LAK on r²SCAN geometries predicts that an O atom (bonded to 1 In, 1 Ga and 2 Zn; 2.47 Å from the defect) at interstitial H (charge -1; as H on metal; nearest metals Zn at 1.6 Å, Zn at 1.7 Å, In at 3.2 Å, In at 3.4 Å and Zn at 3.4 Å) in a-InGaZnO₄ at a low density of 5.53 g/cm³ (remark: such values missed their lab check; a learned potential made the glass; usually not the lowest form at this charge) has a quadrupole coupling C_Q of ¹⁷O of 2.68 MHz.